First-principles data

When BrCl2OSb (C2/m) is calculated with HSE06+D3(BJ), the bulk modulus is 24 GPa.
When In3PbSb3Sn2 (R3) is calculated with PBEsol, the bulk modulus is 42 GPa.
When AuCoSn4 (P4/mmm) is calculated with PBEsol, the bulk modulus is 89 GPa.
When Al3Zn (C2/m) is calculated with PET-MAD-S 1.6 (machine-learned potential), the bulk modulus is 75 GPa.
When ordered Cd0.125Hg0.5Zn0.375Se (R3m) is calculated with PBEsol, the bulk modulus is 55 GPa.
We ran PBEsol on Au2Pd3Ti (Cmmm) and found that its bulk modulus is 193 GPa.
When MoSi (P4/nmm) is calculated with PBEsol, the bulk modulus is 235 GPa.
We ran PET-OMat-S+D3(BJ) (machine-learned potential) on ordered CaTe0.25Se0.75 (R-3m) and found that its bulk modulus is 49 GPa.
We ran PBEsol on BeMn3Te4 (P3m1) (remark: not the ground state) and found that its bulk modulus is 39 GPa.
When CsF6LaPb (P3) is calculated with SevenNet-0 (machine-learned potential), the bulk modulus is 39 GPa.
When IrTe2Tl (P-3m1) is calculated with SevenNet-0 (machine-learned potential), the bulk modulus is 36 GPa.
We ran PET-OMAD-S (machine-learned potential) on Ca3CuAl3Sn2 (P-62m) and found that its bulk modulus is 55 GPa.
We ran PET-OMAD-S (machine-learned potential) on BaCu2 (Fd-3m) and found that its bulk modulus is 46 GPa.
When ordered BeZn1.5Cd0.5Te3 (P1) is calculated with HISS, the bulk modulus is 53 GPa.
We ran rVV10 on WPt2Se4Te2 (C2/m) and found that its bulk modulus is 48 GPa.
When GdAuSTe (R-3m) is calculated with rVV10, the bulk modulus is 44 GPa.